Computed values

| compound | system | method | remark | result |
|---|---|---|---|---|
| vanadium-doped monoclinic ZrO₂, S.G. P21/c, cation-site fractions 12.5% V and 3.12% compensating vacancies | fully relaxed Zr₂₇V₄O₆₄ supercell, one special quasi-random structure | r²SCAN+rVV10 | - | effective coordination number (ECN) of V 4.1; d_mean(V), bond length 1.773 Å; effective coordination number (ECN) of Zr 6.5; d_mean(Zr), bond length 2.130 Å; effective coordination number (ECN) of O 2.9; d_mean(O), bond length 2.055 Å |
| antipolar orthorhombic (Pbca) Hf0.5Zr0.5O2 with V on 12.5% of the cation sites and compensating vacancies on 3.12% of the cation sites | stress-free, one quasi-random Zr14Hf13V4O64 cell | r²SCAN+rVV10 | - | effective coordination number (ECN) of V 4.0; d_mean(V), bond length 1.808 Å; effective coordination number (ECN) of Hf 6.7; d_mean(Hf), bond length 2.124 Å; effective coordination number (ECN) of Zr 6.7; d_mean(Zr), bond length 2.141 Å |
| (V, N)-codoped Pbcn HfO₂ with 3.12% of the cations replaced by V and 1.56% of the anions by N | fully relaxed Hf₃₁VO₆₃N supercell, one special quasi-random structure | r²SCAN+rVV10 | - | effective coordination number (ECN) of V 4.2; d_mean(V), bond length 1.839 Å; effective coordination number (ECN) of Hf 5.8; d_mean(Hf), bond length 2.080 Å; effective coordination number (ECN) of O 2.9; d_mean(O), bond length 2.075 Å |
| vanadium-doped tetragonal HfO₂ (P42/nmc), 12.5% of cation sites occupied by V, with compensating vacancies on 3.12% of cation sites | fully relaxed Hf₂₇V₄O₆₄ supercell, one special quasi-random structure | r²SCAN+rVV10 | the tetragonal cell is distorted, and is tetragonal only on average | effective coordination number (ECN) of V 4.2; d_mean(V), bond length 1.762 Å; effective coordination number (ECN) of Hf 6.4; d_mean(Hf), bond length 2.120 Å; effective coordination number (ECN) of O 2.8; d_mean(O), bond length 2.037 Å |
| rutile TiO2 with 1 Ga for Ti and 1 V for Ti in 8 formula units | lowest arrangement found, stress-free, space group P1 | r²SCAN+rVV10 | not checked against measurements | ECN of V 4.3; maximum V displacement from the ideal position 0.28 Å; average bond length at the Ga sites 1.977 Å; shortest nearest-neighbour bond length at Ga sites 1.951 Å; ECN of Ga 6; maximum Ga displacement from the ideal position 0.03 Å |